Simulation summary

Ca2MgNP (space group P4/mmm) / DFT-PBEsol / bulk modulus K 76 GPa
In3Al2Sb2As3 (space group #160), under uniaxial strain of +2% in the [1-100] direction / hybrid DFT (HSE06) / strain energy 3.112 meV atom⁻¹ / uniaxial tensile stress (negative in compression) 1.691 GPa
SrMoF6 (space group #12), -0.75% equibiaxial strain in (100) / hybrid DFT (HSE06) / magnetization M 0.25 Bohr magnetons per atom
BaSr3Cu4Sb4 (space group C2/m) / DFT (r2SCAN) / formation energy from the elements -0.83 eV atom⁻¹
NaHgSbO4 (space group #82) / HSE12s (remark: doubtful: it relaxed to a cell whose proportions differ from the given one's by over 8%) / electron band mass 0.43 m_e
antiperovskite Sc3InC (space group #221) / DFT-PBEsol / bulk modulus K 106 GPa
RbBeAs (space group P-6m2) / DFT-PBEsol (remark: without LO-TO splitting) / highest phonon wavenumber at q = 0 (without LO–TO splitting) 531 cm^-1
hafnium diselenide (space group #166) / r2SCAN+D3(BJ) (remark: without LO-TO splitting) / highest phonon wavenumber at q = 0 (without LO–TO splitting) 222 cm^-1